## hydroxylated MgO(111), with 13.1 bridging OH per nm², O atom (in CH3O3S; bonded to S; accepting an H bond from O; one of 2 alike) of the adsorbed product of the step OH* + MeSO3H → O3SMe* + H2O, coverage 1.09 per nm²
r2SCAN+rVV10 results
remark: the product may have lower forms
bond length O-S: 1.45 Å
hydrogen-bond length from H to its acceptor (accepted from O): 1.88 Å
height above the adsorbate-free surface's top heavy atom: 2.2 Å

## the reaction CH3C(CH2)N* → CH3CN* + CH2* on Cu(111)
harmonic transition-state theory on r2SCAN+rVV10//rev-vdW-DF2 results
remark: the same calculation in rev-vdW-DF2 missed its lab check on barriers
log10 of the forward rate constant in s⁻¹ (200 °C): 0.0
log10 of the forward rate constant in s⁻¹ (300 °C): 2.4
log10 of the forward rate constant in s⁻¹ (400 °C): 4.2
log10 of the backward rate constant in s⁻¹ (300 °C, per site at unit coverages): 8.9

## [Zn(C₇H₆N₂)(H₂O)₅]²⁺ complex in water, octahedral, singlet, ligand bound by 1 ring N, protonated at ring N; ligand, in any protonation state: benzimidazole
B3LYP-D4/C-PCM with 12 explicit outer waters results
mean bond length from Zn to the ligand's ring N: 2.090 Å
mean bond length from Zn to water: 2.165 Å
number of hydrogen bonds donated to the outer waters: 10
number of hydrogen bonds accepted from the outer waters: 4

## gaseous SiPhF, name: fluoro(phenyl)silicon
ωB97M-V//ωB97X-D3(BJ) results
remark: not checked against measurements
adiabatic ionization energy: 8.41 eV

## gas-phase reaction MoO2Br2 + Si(OSiH3)3 → MoOBr2 + Si(O)(OSiH3)3, second reactant: a molecular model of an E′ centre, which is a threefold Si with an unpaired electron; surface modeled: silica
collision-limit rate theory on PBE0-D3(BJ)//ωB97X-D3(BJ) results
remark: not checked against measurements; no saddle was found, and the real rate may be far lower; the pair has a much lower bound form, so the molecule may stay on the site instead; the pair may be trapped as a complex
log10 of an upper bound on the rate constant in cm³ molecule⁻¹ s⁻¹ (100 °C, high-pressure limit): -20.7
log10 of an upper bound on the rate constant in cm³ molecule⁻¹ s⁻¹ (200 °C, high-pressure limit): -18.0
log10 of an upper bound on the rate constant in cm³ molecule⁻¹ s⁻¹ (300 °C, high-pressure limit): -16.3
log10 of an upper bound on the rate constant in cm³ molecule⁻¹ s⁻¹ (400 °C, high-pressure limit): -15.1

## (111) surface of cubic bixbyite Y₂O₃, initially clean, following adsorption of 3.1 HCl nm⁻², removal of one surface atom as YCl3(g), 1.94 nm² surface cell
HSE06//r2SCAN+rVV10 results
remark: not checked against measurements; a rebuilt layer, which a real surface needn't reach; an upper bound
removal energy (at the easiest site found, with any ligands taken from the surface): 6.57 eV

## the reaction Rh(C2H4)2(acac)(g) + 19/4 O2(g) → Rh(s) + 2 C2H4(g) + 3 CO2(g) + 2 CO(g) + 7/2 H2O(g), acac: acetylacetonate
ωB97M-V with measured sublimation enthalpies results
remark: this method missed its lab check
reaction enthalpy at 298 K: -19.36 eV

## MoOCl/Mo₃Si(110) (Si-terminated)
r2SCAN+rVV10//rev-vdW-DF2 results
remark: the same calculation in rev-vdW-DF2 missed its lab check on binding energies
harmonic free energy of adsorption at 10 Pa (200 °C): -3.65 eV
harmonic free energy of adsorption at 10 Pa (300 °C): -3.36 eV
harmonic free energy of adsorption at 10 Pa (400 °C): -3.07 eV

## free-standing (1̄11) slab of monoclinic (P21/c) Hf₀.₅Zr₀.₅O₂ with 6 cation layers, Hf and Zr in alternate planes, bare, doped with 2 La for Hf and 1 O vacancy per 44 Å² cell, dopants in the outermost cation layer
LDA on r2SCAN+rVV10 geometries results
remark: not checked against measurements
solution energy (taking up hexagonal La2O3 and giving off monoclinic HfO2): -0.637 eV per La
change on doping in the vacuum-level step (face near the dopants minus far face): -1.54 eV

## Ba₃Zr₂O₇ in the Ruddlesden-Popper structure, (001) film at 0% biaxial strain, space group Cmcm, the ideal Ruddlesden-Popper cell's axes a ≤ b, single domain at 0 K and fixed strain
LDA results
remark: not checked against measurements; functionals give different space groups
lowest principal static permittivity: 24.2
middle principal static permittivity: 42.1
highest principal static permittivity: 53.1

## the reaction cyclo[C(CHC)CH(O)CHCHCHCH]* → cyclo[C(CHC)CH(O)CCHCHCH]* + H* on Ru(10-15)
harmonic transition-state theory on RPBE//rev-vdW-DF2 results
log10 of the forward rate constant in s⁻¹ (200 °C): -3.0
log10 of the forward rate constant in s⁻¹ (300 °C): -0.2
log10 of the forward rate constant in s⁻¹ (400 °C): 1.8
log10 of the backward rate constant in s⁻¹ (300 °C, per site at unit coverages): 6.1

## amorphous In-Zn mixed oxide with a molar In-to-Zn ratio of 1:3, O atom (bonded to 1 In and 3 Zn; 2.65 Å from the defect) at interstitial H (charge +1; as a hydroxyl; nearest metals Zn at 2.3 Å, Zn at 2.3 Å, Zn at 2.5 Å, Zn at 2.5 Å and In at 2.6 Å)
r²SCAN results
remark: not checked against measurements; a learned potential made the glass; without the cell's charged background, about 0.2 eV higher per unit of positive charge; with the core hole its sign may differ
initial-state O 1s binding-energy shift (relative to its element's mean in the defect-free film): -0.07 eV
initial-state O 1s binding-energy shift (relative to the same atom without the defect): -0.01 eV

## the gas-phase dissociation TaH2F3 → TaHF3 + H
B2GP-PLYP-D3(BJ)//ωB97X-D3(BJ) results
remark: not checked against measurements
bond dissociation energy at 0 K: 2.77 eV

## (0001)-oriented α-Al₂O₃ with its surface hydroxylated to 15.3 bridging OH per nm², N atom (in C9H17N2Zr; bonded to 2 C and Zr; one of 2 alike) of the adsorbed product of the step O-H* + ZrCp(NMe2)3 → O-Zr(C5H5)(NMe2)2* + HNMe2, coverage = 0.73/nm2
r2SCAN+rVV10 results
remark: the product may have lower forms
bond length N-C: 1.44 Å
bond length N-Zr: 2.18 Å
height above the adsorbate-free surface's top heavy atom: 2.5 Å

## gas-phase reaction GeH3(NEtMe) → GeH2 + HNEtMe
CCSD(T)//PBE0-D3(BJ) results
remark: not checked against measurements
activation enthalpy at 298 K (one step): 213.2 kJ/mol

## H₂PO₄⁻-assisted hydrolysis of the Si–N bond in Si(OH)₃-NHSiH₃ (a silicon nitride cluster model) in aqueous solution, 3 extra explicit H2O, [etchant] = 1 M, associative pathway
PBE0-D3(BJ)/SMD//B3LYP-D4 results
remark: this method missed its lab check; ωB97M-V's Si-N barriers are far below those from measured etch rates
Gibbs energy barrier at 25 °C (largest rise from the reactants or any minimum reached first): 53.1 kJ/mol
log10 of the Eyring rate per bond in s⁻¹ (25 °C, 1 mol/L of etchant): 3.5

## the gas-phase ion-pair formation e⁻ + InEt2Cl → InEt2⁺ + Cl⁻ + e⁻
PBE0-D3(BJ)//ωB97X-D3(BJ) results
remark: not checked against measurements
thermochemical threshold energy at 0 K: 6.43 eV

## alpha-gallium nitride, lithium replacing gallium, total magnetic moment 1 μB for q = -1 and 0 μB for q = -2
r²SCAN results
remark: such barriers missed their lab check, and real ones can be far lower
classical capture barrier from the configuration-coordinate curves (electron capture at charge -1): 0.35 eV

## (0001)-oriented β-Si₃N₄ with 6.0 NH₂ and 6.0 NH surface species per nm², band of the N-H stretch of weakly hydrogen-bonded NH bonded to two Si (2 modes per cell) at the reacting site before the step N-H* + MoF6 → N-MoF5* + HF, cell area 1.5 nm²
PBEsol results
remark: not checked against measurements; rough, from few k-points
infrared intensity (per cell, summed over both in-plane directions): 880 km/mol

## In-Ga-Zn oxide (amorphous, 1:1:4 metal atomic ratio), O atom (bonded to 2 In and 2 Zn; 2.52 Å from the defect) at an O vacancy (charge +2; the missing O was bonded to 2 In, 1 Ga and 1 Zn; nearest metals In at 1.9 Å, Zn at 2.0 Å, Ga at 2.4 Å, In at 2.6 Å and Zn at 3.2 Å)
r²SCAN results
remark: such values missed their lab check; a learned potential made the glass
quadrupole coupling C_Q of ¹⁷O: 2.68 MHz
field-gradient asymmetry η: 0.20

## amorphous-phase InGaZnO₄, O atom (bonded to 2 In and 1 Ga; 3.63 Å from the defect) at an O vacancy (charge +2; the missing O was bonded to 1 Ga and 2 Zn; nearest metals Zn at 2.6 Å, Zn at 2.8 Å, Zn at 2.9 Å, Ga at 2.9 Å and Ga at 3.5 Å)
r²SCAN results
remark: not checked against measurements; a learned potential made the glass; without the cell's charged background, about 0.2 eV higher per unit of positive charge; with the core hole its sign may differ
initial-state O 1s binding-energy shift (relative to its element's mean in the defect-free film): 0.06 eV
initial-state O 1s binding-energy shift (relative to the same atom without the defect): 0.08 eV

## layered hexagonal GaN constrained to remain unbuckled with Sc/(total cations) = 50% and the dopants filling entire cation rows along the c direction, supercell of Ga₂₄Sc₂₄N₄₈, σij = 0 for all components
r2SCAN+rVV10 results
remark: the same calculation in HSE06 missed its lab check
calculated band gap (counting any defect levels): 1.75 eV

## (101̄4) NiCl₂ surface, reaction Ni(dmae)* + Cl* → Ni vacancy + NiCl(dmae)(g) (dmae = 2-dimethylaminoethoxide) at a top Ni atom (originally bonded to 5 Cl), 1.44 nm² surface cell
r2SCAN+rVV10 results
remark: not checked against measurements
desorption energy of the etch product: 3.76 eV

## tetragonal (P42/nmc) Hf0.5Zr0.5O2 with Si on 6.25% of the cation sites, stress-free, one quasi-random Hf15Zr15Si2O64 cell
HSE06 results
remark: not checked against measurements; the tetragonal cell is distorted, and is tetragonal only on average
shortest edge of the pseudocubic cell: 5.044 Å
middle edge of the pseudocubic cell: 5.066 Å
longest edge of the pseudocubic cell: 5.207 Å

## Si0.5Ge0.5(100), with OH on each dimer's Si and H on its Ge, on alternate sides of the row, recoil ejection of H from the surface, PKA: outermost H with 1 H–O bond to the surface, direction: outward normal, cell: 1.22 nm², temperature: 0 K
r2SCAN molecular dynamics results
remark: not checked against measurements; from the kinematics of one elastic head-on hit from behind, so not a sputtering threshold
minimum He ion energy to give the threshold recoil: 7.94 eV
minimum Ne ion energy to give the threshold recoil: 28.2 eV
minimum Ar ion energy to give the threshold recoil: 53.1 eV
minimum Kr ion energy to give the threshold recoil: 109 eV
minimum Xe ion energy to give the threshold recoil: 169 eV
minimum electron energy to give the threshold recoil: 2.34 keV

## e + GeBrI₃ → Br + GeI₃+ + 2e (dissociative ionization, gas phase)
PBE0-D3(BJ)//ωB97X-D3(BJ) results
remark: not checked against measurements
thermochemical threshold energy at 0 K: 10.52 eV

## F-terminated Si(111) with one F per top-layer Si atom, etch step (*Si)3SiF + ClF(g) → (*Si)2SiF2 + *SiCl (ClF breaking the Si-Si back bond), 1.15 nm² surface cell
HSE06-D3(BJ)//r2SCAN+rVV10 results
remark: not checked against measurements
adsorption energy before reaction (negative if bound): -0.11 eV

## aqueous cleavage of the Si-O bond of Si(CH3)3-OSiH3 (a cluster model of a low-k organosilicate) by acetic acid, 3 extra explicit H2O, [etchant] = 1 M, associative pathway
r2SCAN-D4/SMD//B3LYP-D4 results
remark: this method missed its lab check
Gibbs energy barrier at 25 °C (largest rise from the reactants or any minimum reached first): 113.3 kJ/mol
log10 of the Eyring rate per bond in s⁻¹ (25 °C, 1 mol/L of etchant): -7.1

## aqueous-phase reaction between HF and SiF(CH₂SiH₃)₃ forming SiH₃(CH₃) and SiF₂(CH₂SiH₃)₂, undissociated species, c = 1 mol/L, pure H2O as implicit solvent only
DLPNO-CCSD(T)/CBS//B3LYP-D4 plus ωB97M-V/SMD solvation results
remark: checked against only a few measurements; the continuum hydrates HF too weakly
Gibbs energy of reaction at 25 °C: -130.5 kJ/mol

## In-Ga-Zn oxide (amorphous, 1:3:6 metal atomic ratio), O atom (bonded to 1 Ga and 3 Zn; 3.98 Å from the defect) at interstitial H (charge -1; as a hydroxyl; nearest metals Ga at 2.4 Å, Zn at 2.6 Å, In at 2.7 Å, In at 2.7 Å and Zn at 3.0 Å)
LAK on r2SCAN geometries results
remark: such values missed their lab check; a learned potential made the glass; metals trap two of the electrons, and in HSE06 such forms are almost never as stable as charge +1
quadrupole coupling C_Q of ¹⁷O: -2.31 MHz

## germanium on the boron site in freestanding monolayer h-BN
dielectric-dependent range-separated hybrid r2SCAN results
remark: such values missed their lab check
transition level above valence band (+1/0): 2.02 eV
transition level relative to the vacuum level (+1/0): -5.83 eV
transition level above valence band (0/-1): 4.62 eV
transition level relative to the vacuum level (0/-1): -3.23 eV

## reaction Ni(dmap)2(g) + 1/2 Si2Cl6(g) → NiSi(s) + CH3N(CH3)CH2C(CH3)O(g) + CH3NCH2(g) + 3/2 C2H2(g) + 3 HCl(g) + H2O(g), dmap: 1-dimethylamino-2-propoxide
r2SCAN+rVV10//rev-vdW-DF2 results
remark: this method missed its lab check, putting depositions too far uphill
electronic reaction energy: 7.45 eV
reaction free energy with each gas at 1 bar (200 °C): 1.94 eV
reaction free energy with each gas at 1 bar (300 °C): 0.94 eV
reaction free energy with each gas at 1 bar (400 °C): -0.07 eV